Computed values

We ran TM on the neutral Pt self-interstitial (Pt_{i}) in Ca3Pt2Ge3 (P2_1/m, No. 11) (32-atom cell) and found that its density of states N(E) averaged over approximately E_F ± 0.4 eV is 0.479 states/eV per atom. When Cs4Au2AsBi (Amm2, No. 38) is calculated with r2SCAN0, the calculated largest E_g near the Fermi energy is 2.396 eV and the calculated ε(lowest unoccupied) − ε(highest occupied) is 2.396 eV. We ran DFT (LDA) on Zr2CN (P3m1) and found that its density of states N(E) averaged over approximately E_F ± 0.4 eV is 0.256 states/eV per atom. When the (100) surface of SrCaGe (P4/nmm) (12.2 Å film) is calculated with GW (G0W0 from r2SCAN), the calculated band gap is 0.6 eV. When Lu substituting for Y (next to 3 As, 2 Bi and 1 Se) in Y4BiAs2Se (P2/m) (1 in 16) is calculated with r2SCAN+SOC, the density of states N(E) averaged over approximately E_F ± 0.4 eV is 0.270 states/eV per atom. When the (11-20) facet of alpha-Zr2N2S (3.6 Å film) is calculated with DFT-HSE06, the calculated min. direct gap is 1.893 eV. When the (100) facet of TaW2Mo8 (C2/m, No. 12) (11.2 Å film) is calculated with DFT-r2SCAN, the density of states N(E) averaged over approximately E_F ± 0.2 eV is 0.710 states/eV per atom. We ran rVV10 on the (110) facet of Co5InAl4 (P4/mmm, No. 123) (8.0 Å film) and found that its electron work function is 4.9 eV.